DFT results

formula; case; method; remark; result
dried amorphous SiO2, with strained, exposed Si and 1.4 free OH per nm²; reaction SiCl4 → SiCl3* + Cl* (opening one of the surface's Si-O bonds), 1.45 nm² cell; ωB97M-V//r2SCAN+rVV10; "r2SCAN+rVV10 missed its lab check on barriers; one patch of a glass that a learned potential made; the slab has a lower form"; "surface reaction barrier starting from the adsorbed state 0.70 eV; ETS relative to the separated reactants 0.08 eV"
elementary step CH₃CCH* + * → CH₃CC* + H* on Co(0001); -; r2SCAN+rVV10//rev-vdW-DF2; the same calculation in rev-vdW-DF2 missed its lab check; "Ea from the adsorbed reactant 1.13 eV; transition-state energy relative to the gas-phase reactant -1.86 eV"
bare (110)-oriented Mo; band of the scissor of NH2 bonded to two Mo (one mode per cell) at the reacting site after the step NH3 → NH2* + H* (NH3 dissociates at a bond to H), cell covering 1.1 square nanometres; rev-vdW-DF2; "such values missed their lab check in r2SCAN+rVV10; the product may have lower forms"; harmonic vibrational wavenumber ν̃ 1495 cm^-1
amorphous In-Ga-Zn oxide (In:Ga:Zn = 3:1:1); O atom (bonded to 3 In and 1 Ga at 1.87 to 2.36 Å), defect-free, quenched sample 3; HSE06 on r2SCAN geometries; "such values missed their lab check; a learned potential made the glass"; ¹⁷O quadrupole coupling constant (C_Q) 3.82 MHz
Hf₀.₅Zr₀.₅O₂ (polar orthorhombic Pca2₁) doped with Mg on 3.12% of the cation sublattice and charge-balanced by vacancies on 1.56% of O sites; (001)-oriented film at -3% biaxial strain, single Zr₁₆Hf₁₅MgO₆₃ special quasirandom structure, lowest unconstrained polarization-switching path found for 32 formula units; r2SCAN+rVV10; -; "saddle-point volume per cation site 32.23 Å^3; theoretical Eg (at the transition state) 4.18 eV"
GaH₃(CO) → GaH₃ + CO (gas phase); -; ωB97M-V//ωB97X-D3(BJ); not checked against measurements; bond dissociation energy D_0 0.27 eV
I4/mmm Pt2Si(112) with one adsorbed F atom per cell; surface cell area 137 Å²; r2SCAN; not checked against measurements; "k∥-conserving fraction of electron reflection 0.92; interband reflection probability of electrons 0.31"
CH₃CH/Rh(211) adsorption system; -; rev-vdW-DF2; -; "shortest C–Rh bond length between adsorbate and surface 2.02 angstrom; maximum C-H bond length within the adsorbate 1.11 angstrom; d_C–C of the adsorbed species 1.50 angstrom"